Computed values

amorphous SiO2 with 4.1×10¹⁴ OH/cm², reaction [C4H12NSi]* + Mo(MeCp)(CO)2(NO) → [C4H12NSi]Mo(MeCp)(CO)(NO)* + CO (Mo(MeCp)(CO)2(NO) = dicarbonyl(methylcyclopentadienyl)(nitrosyl)molybdenum) at a full inhibitor layer of bis(dimethylamino)dimethylsilane (bound by SiMe2(NMe2)2 + H* → SiC4H12N* + C2H7N; 2.1 per nm²), less one molecule per cell,, lateral cell area 1.45 nm², under 10 Pa of gas; transition-state theory on HSE06-D3(BJ)//r2SCAN+rVV10 (remark: not checked against measurements; an unconfirmed saddle; one patch of a glass that a learned potential made; the reference layer relaxed to a lower form; the slab has a lower form; with estimated vibrations); log10 k_fwd (k_fwd in s⁻¹, adsorbed reactant) at 250 °C -10.9